DFT (PBEsol) gives AlCNb<sub>2</sub> MAX phase (P6<sub>3</sub>/mmc, No. 194) (+1.2% uniaxial strain along [0001]) a density of states within about 0.2 eV of the Fermi level of 0.401 states/eV per atom, an energy relative to the unstrained cell of 1.475 meV/atom and a uniaxial stress, positive in tension of 2.786 GPa.

DFT (PBEsol) predicts that NbRuAgAl (I-4m2) has a density of states within about 0.2 eV of the Fermi level of 0.984 states/eV per atom, a mean Fermi velocity of 3.221 10⁵ m/s, an elastic constant C11 of 213.9 GPa, an elastic constant C12 of 217.0 GPa, an elastic constant C13 of 150.4 GPa and an elastic constant C33 of 219.0 GPa.

rVV10 predicts that Cu2Al3 (P-3m1) (+1% biaxial strain in the (0001) plane) has a density of states within about 0.2 eV of the Fermi level of 0.296 states/eV per atom, an energy relative to the unstrained cell of 2.190 meV/atom and a mean in-plane stress, positive in tension of 2.229 GPa.

DFT (PBE) gives CrB-type BV a density of states within about 0.2 eV of the Fermi level of 0.300 states/eV per atom and a mean Fermi velocity of 3.881 10⁵ m/s.

PW91+SOC predicts that AuCd-type IrMo (remark: doubtful: the average over energy may be far from the value at the Fermi level itself, and can even change the other way) has a density of states within about 0.2 eV of the Fermi level of 0.688 states/eV per atom.

DFT (PBEsol) gives GeSiV (I4mm, No. 107) (on the lattice of WGeSi) a density of states within about 0.2 eV of the Fermi level of 0.442 states/eV per atom, a mean Fermi velocity of 4.785 10⁵ m/s, a Drude plasma energy (mean over directions) of 4.565 eV, a Drude plasma energy (in the basal plane) of 4.845 eV, a Drude plasma energy (along c) of 3.949 eV and a resistivity times mean free path, ρλ (mean over directions) of 12.43 10⁻¹⁶ Ω m².

DFT (r2SCAN) gives CRuTiW (P-6m2, No. 187) a density of states within about 0.2 eV of the Fermi level of 0.485 states/eV per atom.

vdW-DF-cx gives MoNRu (I-4m2, No. 119) a density of states within about 0.2 eV of the Fermi level of 0.787 states/eV per atom.

DFT (PBEsol) gives A7 Sb (at 1 GPa) (remark: doubtful) a density of states within about 0.2 eV of the Fermi level of 0.096 states/eV per atom, a Drude plasma energy (mean over directions) of 2.708 eV, a Drude plasma energy (in the basal plane) of 3.016 eV, a resistivity times mean free path, ρλ (mean over directions) of 63.74 10⁻¹⁶ Ω m² and a resistivity times mean free path, ρλ (in the basal plane) of 53.83 10⁻¹⁶ Ω m².

DFT (PBE) predicts that tetragonal CsO<sub>2</sub> (+2% biaxial strain in the (110) plane) has a density of states within about 0.2 eV of the Fermi level of 2.235 states/eV per atom and a mean Fermi velocity of 0.853 10⁵ m/s.

DFT (r2SCAN) gives Tl (Im-3m, No. 229) a density of states within about 0.2 eV of the Fermi level of 0.465 states/eV per atom and a mean Fermi velocity of 12.34 10⁵ m/s.

DFT (PBEsol) predicts that C15 LaMg<sub>2</sub> (Fd-3m, No. 227) has a density of states within about 0.2 eV of the Fermi level of 0.933 states/eV per atom, a shear modulus (Hill average) of 18.53 GPa, a Young's modulus (Hill average) of 47.77 GPa, an elastic constant C11 of 61.39 GPa, an elastic constant C12 of 25.81 GPa and an elastic constant C44 of 19.05 GPa.

PBE+D3(BJ) predicts that CdO (Fm-3m) (remark: doubtful) has a density of states within about 0.2 eV of the Fermi level of 0.044 states/eV per atom.

DFT (LDA) predicts that Ni<sub>3</sub>Sn (P6<sub>3</sub>/mmc, No. 194) (remark: doubtful) has a density of states within about 0.2 eV of the Fermi level of 0.538 states/eV per atom.

DFT (PBE) predicts that CaC2-type C<sub>2</sub>Lu (I4/mmm, No. 139) has a density of states within about 0.2 eV of the Fermi level of 0.228 states/eV per atom and a mean Fermi velocity of 10.29 10⁵ m/s.

WC predicts that TiAl3 (Cmmm) has a density of states within about 0.2 eV of the Fermi level of 0.540 states/eV per atom and a mean Fermi velocity of 4.507 10⁵ m/s.

SCAN gives IrSe<sub>2</sub> (P4<sub>2</sub>/mnm, No. 136) a density of states within about 0.2 eV of the Fermi level of 1.074 states/eV per atom.

DFT (r2SCAN) predicts that AlGeLa (I4<sub>1</sub>md, No. 109) (+1.2% biaxial strain in the (001) plane) (remark: doubtful) has a density of states within about 0.2 eV of the Fermi level of 0.224 states/eV per atom.

DFT (LDA) predicts that AsTi (P6<sub>3</sub>/mmc, No. 194) (on the lattice of TiS) has a density of states within about 0.2 eV of the Fermi level of 1.004 states/eV per atom and a mean Fermi velocity of 3.212 10⁵ m/s.

DFT (r2SCAN) gives TaMoN (P3m1) (on the lattice of HfMoN) a density of states within about 0.2 eV of the Fermi level of 0.668 states/eV per atom, a mean Fermi velocity of 5.167 10⁵ m/s, a Drude plasma energy (mean over directions) of 6.208 eV, a Drude plasma energy (in the basal plane) of 5.991 eV, a Drude plasma energy (along c) of 6.620 eV and a resistivity times mean free path, ρλ (mean over directions) of 7.358 10⁻¹⁶ Ω m².

DFT (r2SCAN) gives Al<sub>2</sub>CoCu (Fm-3m, No. 225) a density of states within about 0.2 eV of the Fermi level of 0.507 states/eV per atom, a mean Fermi velocity of 5.603 10⁵ m/s, a Drude plasma energy (mean over directions) of 6.294 eV and a resistivity times mean free path, ρλ (mean over directions) of 7.881 10⁻¹⁶ Ω m².

DFT (LDA) predicts that rock salt SSc (+2.4% uniaxial strain along [001]) has a density of states within about 0.2 eV of the Fermi level of 0.528 states/eV per atom and a mean Fermi velocity of 7.133 10⁵ m/s.

vdW-DF-cx gives AgCu<sub>2</sub>Sb (P-6m2, No. 187) a density of states within about 0.2 eV of the Fermi level of 0.448 states/eV per atom and a mean Fermi velocity of 8.584 10⁵ m/s.

DFT (PBEsol) predicts that Pt2Ga3 (P-3m1) (-0.75% biaxial strain in the (0001) plane) has a density of states within about 0.2 eV of the Fermi level of 0.227 states/eV per atom, a Drude plasma energy (mean over directions) of 5.125 eV, a Drude plasma energy (in the basal plane) of 5.674 eV, a Drude plasma energy (along c) of 3.793 eV, a resistivity times mean free path, ρλ (mean over directions) of 17.25 10⁻¹⁶ Ω m² and a resistivity times mean free path, ρλ (in the basal plane) of 14.51 10⁻¹⁶ Ω m².